DFT results

Within r²SCAN, YbRh2 (Fd-3m) is found to have a net magnetic moment μ of 0.0 μ_B/atom. TaTiBaKO6 (R3m) was studied in r²SCAN, where its high-frequency relative permittivity equals 5.13, its lowest Γ-point optical vibrational wavenumber equals 141 cm^-1, its highest zone-centre phonon wavenumber with the longitudinal-optical (LO) correction equals 848 cm^-1 and its average frequency ω_avg of the polar lattice vibrations equals 164 cm^-1. Al2Hf (Fd-3m) was studied in r²SCAN, where its bulk resistivity at room temperature equals 23 micro-ohm cm. AlZnTl2Te5 (Imm2) was studied in r²SCAN+rVV10, from the optical spectrum, where its ħω_p (Drude) equals 4.20 eV.